Rb3Li2UBr9 in P-3m1 was studied in r2SCAN+U, where its E_f equals -1.82 eV/atom.
RhLuF7 in No. 4 was studied in r2SCAN, where its number of electrons in occupied 5d states per Lu atom equals 0.9, its centre of gravity of the occupied Lu 5d states with respect to the top of the valence band equals -4.26 eV, its number of electrons in occupied 4f states per Lu atom equals 14, its centre of gravity of the occupied Lu 4f states with respect to the top of the valence band equals -1.89 eV, its number of electrons in occupied 4d states per Rh atom equals 6.6 and its centre of gravity of the occupied Rh 4d states with respect to the top of the valence band equals -3.25 eV.
BiMnO4 in Cmcm was studied in r2SCAN+U, where its average volume per atom equals 14.5 A^3/atom.
Within r2SCAN+rVV10 shifted to the HSE06 gap, InSeCl in P21/c is found to have a refractive index n (λ → ∞) of 2.29, a high-frequency dielectric constant ε_∞ of 5.25, a real part of the complex refractive index at 589 nm of 2.42, a static electronic birefringence of 0.101, a birefringence at 589 nm of 0.105 and an Abbe value of 13.